Calculated properties

The reaction In-O + NH3 → In-NH2 + H-O of one molecule with one In-O bond in amorphous In2O3 network (for one 2.15 Å In–O bond giving a low product, where the attacked In has 6 O nearest neighbours and the leaving O has 4 In at 95°, 103° and 124° to the bond) was studied in r²SCAN on r²SCAN+rVV10 geometries (remark: the same calculation in r2SCAN+rVV10 missed its lab check on reaction energies; a learned potential made the glass; other bonds change too; the search is unsure in glasses with a metal), where its ΔE_rxn (vs. free molecule + empty glass, negative = favourable) equals 0.42 eV. Within r²SCAN+rVV10, S-adsorbed NiSi(010) (7.1 atoms/nm² on the bare surface, Pnma setting with b shortest) (cell area 1.13 nm²) (remark: a rebuilt layer, which a real surface needn't reach; from a provisional projection; the starting surface has a lower form) is found to have a mean back-bond ICOHP before the modification step for surface silicon that takes up 2 added S (only bonds to nickel and silicon that remain intact) of -2.12 eV and an avg. ICOHP of intact Si–Ni/Si–Si back bonds, after modification, surface Si with 2 added S of -1.81 eV. Within HSE06 on r²SCAN geometries, AlAs:Si (F-43m, N_Si = 3.4×10²⁰ cm⁻³, 1.56% of Al sites) (neutral dopants arranged periodically, fixed undoped r2SCAN cell, without spin-orbit interaction) (remark: this method missed its lab check) is found to have an optical mass m_opt of the unperturbed host bands filled to the same electron concentration of 0.366 mₑ and a bare plasma frequency ω_p of the pristine host under rigid-band n-type doping to the same carrier density of 1.13 eV. the elementary step CH3OH* → CH3* + OH* on RuAl(110) with mixed Al/Ru termination was studied in harmonic transition-state theory on optB88-vdW//rev-vdW-DF2 (remark: the same calculation in rev-vdW-DF2 missed its lab check on barriers; the path may rise further; only an estimate, as no saddle converged), where its log10 of the forward rate coefficient in s⁻¹ at 200 °C equals 4.4, its log10 of the forward rate coefficient in s⁻¹ at 300 °C equals 5.6, its log10 of the forward rate coefficient in s⁻¹ at 400 °C equals 6.4, its log10 of the reverse rate constant in s⁻¹ at 300 °C, per site at unit coverages equals -3.5 and its log10 of the reaction probability per incident gas molecule at 300 °C equals -4.7.